DFT results

formula & space group & case & functional & remark & result \\
\hline
orthorhombic Mg$_{2}$ScSn$_{3}$ intermetallic & Cmmm & (0 1 0) face, 14.3 Å thick & DFT-r2SCAN & - & WF 3.79 eV \\
RuIr6Ni & P4/mmm & neutral Ru-on-Ni antisite, 32-atom cell, from the pure elements & DFT-HSE06 & doubtful: it includes the strain energy of another functional's geometry & ΔE$_{f}$ -0.74 eV \\